Task: estimate the r²SCAN+rVV10 and HSE06 result for C5H4MnN2O5 [P21].
Answer: static εr 4.8

Q: What does r²SCAN and r²SCAN+rVV10 give for downeyite (SeO₂)?
A: The static εr is 9.9.

Q: What does r2SCAN give for TiK₂F₆ [P6₃mc]?
A: The static εr is 7.5.

Q: What does r2SCAN give for OsSr₂H₆ [Fm3̄m]?
A: The static εr is 9.6.

Task: estimate the r2SCAN result for LaZrO2N [Pnma].
Answer: static εr 68.5

Q: What does r²SCAN and HSE06 give for AlNiLa₃S₇ [P6₃]?
A: The static εr is 16.1.

Task: estimate the r2SCAN result for La₂S₃O₁₂ [C2/c].
Answer: static εr 8.6

Q: What does r2SCAN give for diamond-cubic Ge [Fd-3m]?
A: The static εr is 17.5.
In the lab, it shows a static permittivity of 16 (diamond, 300 K).

Task: estimate the r2SCAN result for SrLaGa3O7 [Cmm2].
Answer: static εr 12.1
Measurements on SrLaGa3O7 (P-421m) find a static permittivity of 12.85 (single crystal, in the basal plane, 300 K, microwave frequency).

Q: What does r²SCAN and r²SCAN+rVV10 give for HfS₂ [R3̄m]?
A: The static εr is 25.2.
When HfS2 (P-3m1) is measured, the static permittivity is 23.1 (in the basal plane, infrared reflectivity).

Q: What does r2SCAN give for Cs2CrO4 [Pnma]?
A: The static εr is 7.0.

Q: What does r2SCAN give for BaGeB₂S₆ [P1]?
A: The static εr is 10.4.